Calculated properties

1. antiperovskite Mg3BiN: r2SCAN meta-GGA bulk modulus B0 81 GPa
2. tetragonal W-Mn-Pt compound WMnPt6 in P4/mmm, tetragonal: r2SCAN meta-GGA bulk modulus B0 252 GPa
3. hexagonal cerium bromide CeBr3 in P6_3/m, hexagonal: r2SCAN+U bulk modulus B0 29 GPa
4. tetragonal Pd-Pt-Ga compound Pd3Pt12Ga in P4/mmm, tetragonal: r2SCAN meta-GGA bulk modulus B0 247 GPa
5. YAl3N4 in Cm: r2SCAN meta-GGA bulk modulus B0 168 GPa
6. tetragonal Y-Pt compound Y4Pt in I4/m, tetragonal: r2SCAN meta-GGA bulk modulus B0 54 GPa
7. cubic cesium nickel fluoride Cs2NiF6 in Fm-3m, cubic: r2SCAN+U bulk modulus B0 20 GPa
8. orthorhombic yttrium aluminum antimonide Y2AlSb in Amm2, orthorhombic: r2SCAN+rVV10 bulk modulus B0 74 GPa
9. Ca4NiGa3 in Pmm2: r2SCAN meta-GGA bulk modulus B0 39 GPa
10. orthorhombic Y-Co-Ru-Al compound Y2CoRuAl in Imm2, orthorhombic: r2SCAN meta-GGA bulk modulus B0 94 GPa
11. monoclinic V-Ni-Al compound VNi4Al in C2/m, monoclinic: r2SCAN meta-GGA bulk modulus B0 210 GPa
12. hexagonal Hf-Zn-Ga compound HfZnGa in P-6m2, hexagonal: r2SCAN meta-GGA bulk modulus B0 128 GPa
13. orthorhombic iridium palladium germanide IrPdGe2 in Pmn2_1, orthorhombic: r2SCAN meta-GGA bulk modulus B0 170 GPa
14. triclinic C2H8Cl3CuN in P-1, triclinic: r2SCAN+rVV10 bulk modulus B0 15 GPa
15. monoclinic Cr3Te2S2 in C2/m, monoclinic: r2SCAN meta-GGA bulk modulus B0 63 GPa
16. Ba3CuPtO6 in C2/c: r2SCAN meta-GGA bulk modulus B0 99 GPa
17. hexagonal Sc-Rh-Ga compound Sc3RhGa5 in P-62m, hexagonal: r2SCAN meta-GGA bulk modulus B0 108 GPa
18. hexagonal Zr4C3P in P6_3/mmc, hexagonal: r2SCAN meta-GGA bulk modulus B0 203 GPa
19. cubic rubidium bismuth oxide Rb3BiO3 in P2_13, cubic: r2SCAN meta-GGA bulk modulus B0 19 GPa
20. MgPt6Al5 in C2/m: r2SCAN meta-GGA bulk modulus B0 187 GPa
21. TaNb14Al in P4/mmm: r2SCAN meta-GGA bulk modulus B0 172 GPa
22. orthorhombic erbium platinum germanide ErPtGe in Pnma, orthorhombic: r2SCAN meta-GGA bulk modulus B0 138 GPa
23. tetragonal Sc-Mn-Cu-In compound ScMnCu4In2 in P4/mmm, tetragonal: r2SCAN meta-GGA bulk modulus B0 108 GPa
24. orthorhombic zirconium nickel silicide Zr2NiSi in Amm2, orthorhombic: r2SCAN meta-GGA bulk modulus B0 143 GPa
25. orthorhombic scandium molybdenum carbide Sc5Mo2C7 in Cmmm, orthorhombic: r2SCAN meta-GGA bulk modulus B0 175 GPa
26. Y2MnNi4P3 in P-4m2: r2SCAN meta-GGA bulk modulus B0 147 GPa
27. cubic chromium cobalt nitride Cr3Co2N in P4_132, cubic: r2SCAN meta-GGA bulk modulus B0 176 GPa
28. orthorhombic Y-Pd-Ag compound YPdAg in Cmcm, orthorhombic: r2SCAN meta-GGA bulk modulus B0 96 GPa
29. TmNiC2 in Amm2: r2SCAN meta-GGA bulk modulus B0 177 GPa
30. HfVMo in Imma: r2SCAN meta-GGA bulk modulus B0 184 GPa
31. tetragonal magnesium cadmium selenide MgCdSe2 in P-4m2, tetragonal: r2SCAN+rVV10 bulk modulus B0 52 GPa
32. tetragonal silver niobium fluoride AgNbF6 in P4_2/mcm, tetragonal: r2SCAN meta-GGA bulk modulus B0 41 GPa